Calculated properties

| crystal | space group | system | theory | remark | average electron effective mass [m₀] | experiment |
|---|---|---|---|---|---|---|
| Sc4GaAl3N8 | Pm | - | mBJ | doubtful | 0.40 | - |
| W$_2$MoO$_9$ | Cmmm | - | WC | doubtful: the gap is so narrow that the bands may be inverted | 0.22 | - |
| BaSrZr$_2$O$_6$ | R3m | (0001) biaxial strain, ε$_∥$ = +2.25%, ε$_⊥$ = 0 | DFT-PBEsol | - | 0.74 | - |
| GeSi5N8 | Pm | +2.4% biaxial strain in the (010) plane | GFN1-xTB (tight binding) | - | 0.89 | - |
| rutile titanium(IV) oxide | P4$_2$/mnm | +3% (001) biaxial strain | DFT-PBE | doubtful | 0.84 | unstrained TiO2 (anatase, I41/amd): electron mass = 1 m_e (approximate) |
| AgSeVO$_5$ | Pbcm | (100) biaxial strain, ε$_∥$ = +1.5%, ε$_⊥$ = 0 | DFT-PBEsol | doubtful | 0.88 | - |
| Pd$_3$Nb$_2$S$_8$ | Pbam | with the lattice vectors of Pd$_3$Nb$_2$Se$_8$ | DFT-PBEsol | doubtful: a control may not isolate what it is meant to, or may not be quite as described | 0.70 | - |
| platinum ditelluride | - | sheet | DFT (r2SCAN) | - | 0.38 | - |
| Ga$_3$AlN$_4$ | Pm | - | DFT (LDA) | - | 0.23 | - |
| K$_3$Cu$_3$As$_2$ | R$\bar{3}$m | (0001) biaxial strain, ε$_∥$ = +3%, ε$_⊥$ = 0 | DFT (LDA) | - | 0.39 | - |
| h-BN | P63/mmc | +2% biaxial strain in the (0001) plane | DFT (LDA) | - | 0.51 | - |
| Zn$_2$TiGeO$_6$ | R3 | - | DFT-PBE | - | 1.48 | - |
| As6SSe4Te4 | - | sheet, on the lattice of Sb6SSe4Te4 | DFT (LDA) | doubtful: a control may not isolate what it is meant to, or may not be quite as described | 0.25 | - |
| Al$_8$P$_3$As$_5$ | P2 | - | LAK | - | 0.33 | - |
| CdZnS$_2$ | P3m1 | - | DFT-PBEsol | - | 0.14 | - |
| Ga$_4$Te$_2$SeS | P3m1 | - | r²SCAN+D3(BJ) | - | 0.13 | - |
| Te2MoO9 | Cmmm | - | DFT-PBE | doubtful: the gap is so narrow that the bands may be inverted | 0.35 | - |
| Cd2WMoO8 | P2 | - | DFT-PBEsol | doubtful: the k-points may have missed a band edge, or a crossing of bands | 1.72 | - |
| Sr$_2$BiTaO$_6$ | Pmm2 | pressurized to 6 GPa | DFT (r2SCAN) | doubtful | 1.27 | - |
| Pb$_4$Zn$_2$SeTe$_5$ | Pm | ε_[100] = +0.5%, uniaxial | DFT-PBE | doubtful | 0.34 | - |
| Li$_2$TaNbO$_6$ | R3 | ε_[0001] = -2%, uniaxial | optB88-vdW | doubtful | 1.43 | - |
| In2AlPAs2 | Imm2 | +1.5% shear strain between [010] and [001] | DFT (r2SCAN) | - | 0.08 | - |
| ScAl3O6 | Pm | - | rSCAN | - | 0.64 | - |
| lead monoselenide | - | sheet, uniaxial strain of +1% in the sheet plane, transverse to the shortest primitive vector | DFT-PBEsol | - | 0.12 | - |
| MgCd$_2$ZnS$_4$ | Pm | +2.4% (001) biaxial strain | DFT (LDA) | - | 0.16 | - |
| ZrSSe | C2/m | - | DFT (LDA) | doubtful | 0.49 | - |
| Mg$_3$Zn$_2$S$_5$ | I4/mmm | - | DFT (LDA) | - | 0.54 | - |
| BiTaF8 | Cmmm | - | DFT-PBE | - | 1.08 | - |
| rhombohedral lithium metaniobate | R3c | pressurized to 1.5 GPa | DFT-PBE | doubtful | 1.09 | - |
| Ga$_5$AlP$_3$As$_3$ | Pmm2 | ε_[001] = +1%, uniaxial | DFT-PBEsol | doubtful | 0.16 | - |
| BaSrTi2O6 | Cm | +4.5% shear strain between [100] and [010] | WC | - | 0.59 | - |
| SnCSi2O8 | C2 | -1.5% biaxial strain in the (001) plane | DFT-PBEsol | - | 0.67 | - |